DFT results

* lithium tin selenide (Li4SnSe4) (#62): HSE06 computed minimum direct band gap 2.68 eV
* magnesium hafnium oxide (MgHfO3) (#148): HSE06 computed minimum direct band gap 6.78 eV, computed Eg^SOC 6.72 eV